Calculated properties

AgLiSe in P2₁, #4 | DFT (PBEsol) | shortest distance from Li to its first shell of neighbours: 2.595 Å | longest distance from Li to its first shell of neighbours: 3.363 Å
Cs4LiAgV2O8 in Cm | DFT (PBEsol) | shortest distance from Li to its first shell of neighbours: 1.933 Å | longest distance from Li to its first shell of neighbours: 2.058 Å
LiNaO₂V in Cm, #8 | DFT (PBE) | shortest distance from Li to its first shell of neighbours: 1.982 Å | longest distance from Li to its first shell of neighbours: 1.983 Å